[r2SCAN meta-GGA] orthorhombic intermetallic CrNi₂Ir₂ in No. 71: absolute value of the spin moment μS at the Cr site (SOC included) = 2.20 μ_B, absolute value of the spin moment μS at the Ni site (SOC included) = 0.26 μ_B
[r2SCAN meta-GGA] Mn3Pt4Ga in I4/mmm: absolute value of the spin moment μS at the Mn site (SOC included) = 4.04 μ_B
[r2SCAN meta-GGA] monoclinic K₃PaF₇ (potassium protactinium fluoride) in No. 8: absolute value of the spin moment μS at the Pa site (SOC included) = 0.72 μ_B, net spin moment with SOC = 0.94 μB per formula unit
[r2SCAN meta-GGA] tetragonal Ti₂VSb (titanium vanadium antimonide) in No. 131: absolute value of the spin moment μS at the V site (SOC included) = 1.79 μ_B
[r2SCAN meta-GGA] cubic intermetallic MnRhIrGa in No. 216: absolute value of the spin moment μS at the Mn site (SOC included) = 3.81 μ_B, absolute value of the spin moment μS at the Rh site (SOC included) = 0.19 μ_B
[r2SCAN+rVV10] monoclinic Tl₂NbBr₆ (thallium niobium bromide) in No. 14: absolute value of the spin moment μS at the Nb site (SOC included) = 0.68 μ_B, net spin moment with SOC = 1.00 μB per formula unit
[r2SCAN+U] trigonal TlVW₂O₈ (thallium vanadium tungsten oxide) in No. 164: absolute value of the spin moment μS at the V site (SOC included) = 1.50 μ_B
[r2SCAN meta-GGA] orthorhombic intermetallic Co₅Pt in No. 38: absolute value of the spin moment μS at the Co site (SOC included) = 1.98 μ_B, absolute value of the spin moment μS at the Pt site (SOC included) = 0.41 μ_B, net spin moment with SOC = 9.58 μB per formula unit
[r2SCAN meta-GGA] GdPaMn4Si4 in P4/mmm: absolute value of the spin moment μS at the Gd site (SOC included) = 7.11 μ_B, absolute value of the spin moment μS at the Mn site (SOC included) = 3.21 μ_B, net spin moment with SOC = 7.40 μB per formula unit
[r2SCAN meta-GGA] hexagonal intermetallic CePdTl in No. 189: absolute value of the spin moment μS at the Ce site (SOC included) = 0.87 μ_B
[r2SCAN meta-GGA] tetragonal intermetallic MnPdPt₂ in No. 123: absolute value of the spin moment μS at the Mn site (SOC included) = 4.07 μ_B, absolute value of the spin moment μS at the Pd site (SOC included) = 0.23 μ_B, absolute value of the spin moment μS at the Pt site (SOC included) = 0.21 μ_B, net spin moment with SOC = 4.66 μB per formula unit
[r2SCAN meta-GGA] monoclinic Rb₃Ac₂PuO₆ (rubidium actinium plutonium oxide) in No. 12: absolute value of the spin moment μS at the Pu site (SOC included) = 4.25 μ_B